Crystal; System; Functional; Remark; Mo 3d5/2 binding energy (referenced to the Fermi level, calibrated to one measured line) [eV]; Mo 3d5/2 CLS relative to the substrate component [eV]; Mo 3d5/2 core-level shift excluding final-state screening, relative to the same line of the substrate [eV]; Final-state (screening) contribution to the Mo 3d5/2 binding energy shift from the substrate line [eV]
bare Mo(110); "surface Mo atom (bonded to H and 10 Mo, and to C of the adsorbate; level with the adsorbate-free surface's top heavy atom) beside the adsorbed product of the step OMe* → H2C=O* + H* (earlier: OMe is adsorbed alone), coverage 0.89 per nm²"; r2SCAN ΔSCF on r2SCAN+rVV10 geometries; the product may have lower forms; 227.74; -0.15; -0.02; -0.13